DFT results

formula; space group; system; theory; density of states within about 0.4 eV of the Fermi level [states/eV per atom]
HfTaS2Te2; P3m1; Br substituting for Te (next to 3 Ta), 12.5% Br; rev-vdW-DF2; 0.460